Simulation summary

Compound	Space group	Functional	Remark	ΔE_mix vs. C2 CdI₃ and C2 CdCl₃ [meV atom⁻¹]
monoclinic Cd₂I₃Cl₃	C2	AM05	doubtful: it includes the strain energy of another functional's geometry	-47.76